With r²SCAN+U, we obtain for CuV2(PO4)3 (C2, no. 5) a relative change in magnetic moment per unit volumetric strain, (dM/M)/(dV/V) of -0.24 and a bulk modulus of 137 GPa.
Calculations on LaHg3 (P63/mmc, no. 194) with r2SCAN yield a σ_abs/V for a small spherical nanoparticle in water at λ = 400–700 nm of 23 μm²/μm³ and a σ_abs/V for a small spherical nanoparticle in water at λ = 700–1350 nm of 4.6 μm²/μm³.